Calculated properties

Formula & Space group & Case & Method & Remark & Result \\
\hline
orthorhombic O$_{6}$Sc$_{2}$SrTi & Pmn2$_{1}$ & neutral vacant oxygen site (VO) (site 1 of 4), supercell of 40 atoms & hybrid DFT (HSE06) & - & theoretical maximum gap around the Fermi energy 3.259 eV; theoretical E$_{gap}$ (HOMO-LUMO) 1.407 eV \\
NiTi2O5 & Cmcm & neutral O vacancy (next to 1 Ni and 2 Ti), 48-atom cell, from the pure elements & DFT-LDA & doubtful: it includes the strain energy of another functional's geometry & E$_{form}$ 4.57 eV \\